Computed values

At the HSE06 on r²SCAN geometries level, a Zn atom (bonded to 4 O; 3.28 Å from the defect) at an O vacancy holding two H (charge 0; as two H on metals; the missing O was bonded to 1 Ga and 2 Zn; nearest metals Zn at 1.5 Å, Zn at 2.7 Å, Zn at 2.8 Å, Zn at 3.5 Å and Ga at 3.5 Å) in InGaZnO$_4$ (amorphous) (remark: such values missed their lab check; a learned potential made the glass; the structure isn't a minimum in HSE06; includes a lasting rearrangement of the glass; the sign means little, as η is near 1) shows a quadrupole coupling C_Q of ⁶⁷Zn of -25.2 MHz.